Formula, Case, Functional, Remark, "d(N_ads–Hf_surf), shortest [Å]", "d(Hf_ads–O_surf), shortest [Å]", "Vertical position of the precursor's Hf atom relative to the topmost non-hydrogen atom of the unperturbed layer, positive above [Å]", q_Bader of the adsorbed molecule [e]
"clean, unfunctionalized surface of amorphous HfO₂", "tetrakis(dimethylamido)hafnium adsorbed on a full inhibitor layer of aniline (bound by aniline → C6H6N* + H*; 1.7 per nm²), 1.19 nm² supercell", r²SCAN+rVV10, one patch of a glass that a learned potential made, 2.33, 2.24, -1.0, 0.06